Calculated properties

Au2ScMgSi2 (space group #38)
functional: HSE12
density of states within about 0.4 eV of the Fermi level: 0.236 states/eV per atom

B2 FeCo, substitutional Sc impurity at the Co site (Sc(Co)), 12.5% Sc
functional: TPSS
density of states within about 0.4 eV of the Fermi level: 0.705 states/eV per atom
spin polarisation near the Fermi level: -52.96 %
net spin moment of the cell: 32.6 μB
largest spin moment on one atom: 2.628 μB

PdPt7Ge3Si5 (space group #6), neutral missing Si atom (v(Si)) (site 4 of 5), 32-atom cell
functional: r²SCAN
density of states within about 0.4 eV of the Fermi level: 0.223 states/eV per atom

Al9Co2Y3 (space group #12)
functional: TM
density of states within about 0.4 eV of the Fermi level: 0.428 states/eV per atom

GaZnCu2Y4 (space group #166), substitutional Pb impurity at the Ga site (Pb(Ga)), 1 in 4
functional: DFT-LDA
density of states within about 0.4 eV of the Fermi level: 0.853 states/eV per atom

GaFeGe (space group #70), substitutional Si impurity at the Ge site (Si(Ge)), 1 in 12
functional: GGA-PBEsol
density of states within about 0.4 eV of the Fermi level: 0.502 states/eV per atom
spin polarisation near the Fermi level: -22.29 %
net spin moment of the cell: 12.01 μB
largest spin moment on one atom: 1.154 μB

GaTa2C MAX phase (space group #194), substitutional Mn impurity at the Ta site (Mn(Ta)), 1 in 16
functional: HSE
density of states within about 0.4 eV of the Fermi level: 0.273 states/eV per atom
spin polarisation near the Fermi level: -0.86 %
net spin moment of the cell: 4.042 μB
largest spin moment on one atom: 3.874 μB

Cu5Pt2Rh (space group #139)
functional: r2SCAN+D3(BJ)
density of states within about 0.4 eV of the Fermi level: 0.788 states/eV per atom